Computed values

Task: estimate the LAK on r²SCAN geometries result for a Zn atom (bonded to 4 O; 3.69 Å from the defect) at interstitial H (charge +1; as a hydroxyl; nearest metals Zn at 2.4 Å, Zn at 2.5 Å, Zn at 2.6 Å, Zn at 2.6 Å and Ga at 2.8 Å) in a-Ga-Zn-O (cation ratio Ga:Zn = 1:5) (remark: such values missed their lab check; a learned potential made the glass).
Answer: quadrupole coupling C_Q of ⁶⁷Zn 17.1 MHz

Q: What does r²SCAN give for F on O's site next to interstitial H in HfZrO4 (Pc) (on the O site with 1 Hf + 2 Zr neighbours at a mean 2.11 Å, net spin 1 μB at charge -1 and 0 μB at charge -2) (remark: one charge is never the lowest (negative U); this method missed its lab check)?
A: The transition level above valence band (-1/-2) is 4.18 eV and the transition level below conduction band (-1/-2) is 0.29 eV.

Task: estimate the LAK + Landauer transport result for the N-terminated rock-salt TaN(111) / Si-terminated fluorite CoSi2(111) junction (written bottom/top, 13:9 surface unit cells matched, mismatch strain up to 0.3%, each crystal twisted by 14° from the previous one (close-packed rows)) (remark: the same calculation in r2SCAN missed its lab check on sharp joins of pure metals; an idealized interface; a form of nearly equal energy has another resistance; a layer is distorted or partly rebuilt).
Answer: specific resistance 9.74 fΩ m², mean electron reflection probability (incident from the lower TaN) 94.4 %, mean electron reflection probability (incident from the upper CoSi2) 88.6 % and Landauer conductance per area 0.09390 ×10¹⁵ S/m²

Q: What does rev-vdW-DF2//r²SCAN+rVV10 give for the reaction Zn* + PEt3(g) → Zn(PEt3)* at a top Zn atom (originally bonded to 4 Cl) on delta-ZnCl2 (100) (lateral cell area of 1.82 nm²) (remark: not checked against measurements)?
A: The reaction energy of the ligand's uptake is -1.17 eV.

Q: What does HSE06 ΔSCF on r²SCAN+rVV10 geometries give for a C atom (in C2H6N; bonded to 3 H and N; one of 2 alike) of the adsorbed product of the step SiH(NMe2)3 → SiH(NMe2)2* + NMe2* on Ge(100)-p(2×2) (clean, buckled dimers) (coverage = 0.78/nm2) (remark: its lab check passed, but had no case like this; the product may have lower forms)?
A: The core-level C 1s binding energy (from the vacuum level of the adsorbate-free surface, calibrated to one measured line) is 290.01 eV.

Q: What does PBEsol give for the band of the Sn-O stretch of OH bonded to Sn (the lower in wavenumber of 2 such; one mode per cell) at the reacting site before the step Sn-O-H* + HfCl4 → Sn-O-HfCl3* + HCl (earlier: SnCl4 binds at O-H and loses Cl as HCl, then H2O replaces the grafted group's Cl with OH, releasing HCl (three times)) on hydroxylated α-cristobalite SiO2(101) (single silanols, 4.9 OH/nm²) (lateral cell size 1.6 nm²)?
A: The mean length of the stretching bonds is 2.001 Å.

Task: estimate the PBEsol on r²SCAN geometries result for Au migration by the vacancy mechanism in NbN (P-6m2) (on N's site, paired with a vacancy of N, rich limits set by the pure elements or spontaneous vacancies, ignoring other compounds) (remark: the same calculation in r2SCAN missed its lab check; diffusion in real samples may be far faster).
Answer: activation energy of diffusion with equilibrium vacancies (Nb-rich) 4.29 eV and activation energy of diffusion with equilibrium vacancies (N-rich) 6.95 eV

Q: What does r²SCAN+rVV10//rev-vdW-DF2 give for Ni(CH3N(CH2)CH2CH2N(CH3)CH3)Cl2* → NiCl2* + CH3N(CH2)CH2CH2N(CH3)CH3* on the Al-terminated Ni2Al3(10-11) surface (remark: the same calculation in rev-vdW-DF2 missed its lab check)?
A: The activation barrier from the adsorbed reactant is 0.64 eV.

Task: estimate the PBE0-D3(BJ) on r²SCAN+rVV10 geometries result for the reaction Ti-O + NH3 → Ti-NH2 + H-O of one molecule with one Ti-O bond in a-SrTiO3 (at one 1.98 Å bond picked for a low transition state and for a low product, with the attacked Ti bonded to 5 O, and the leaving O to 3 Ti and 1 Sr at angles of 96°, 107° and 156° to the bond) (remark: the same calculation in r2SCAN+rVV10 missed its lab check on reaction energies; a learned potential made the glass; other bonds change too; the search is unsure in glasses with a metal; the attacked bond doesn't fully break).
Answer: reaction energy (from the free gas and the empty glass, negative if favourable) -0.23 eV

Q: What does dielectric-dependent range-separated hybrid r²SCAN give for bromine ad-atom on a single freestanding sheet of 2H-phase MoTe2 (remark: a further charge may be stable)?
A: The most stable charge with Fermi level in mid gap is -1 e, the highest stable charge is 1 e and the lowest stable charge is -1 e.

Q: What does rev-vdW-DF2 give for TiCpCl3 adsorbed on Al-terminated Al3Ti(110) precovered with 17.1 Al per nm² (simulation cell of 1.4 nm² in the surface plane) (remark: this method missed its lab check on clean surfaces)?
A: The adsorption energy (negative if bound) is -0.77 eV and the change in adsorption energy from the clean surface (positive if weaker) is 0.16 eV.

Q: What does PBEsol on HSE06 geometries give for the H_{i}–N_{As} complex in GaAs (gallium monoarsenide) (q = 0, S = 1/2, approximately C_3v symmetry)?
A: The net spin on all the As atoms is 0.30 electrons, the net spin on all the Ga atoms is 0.47 electrons, the net spin on all the H atoms is 0.17 electrons and the net spin on all the N atoms is 0.06 electrons.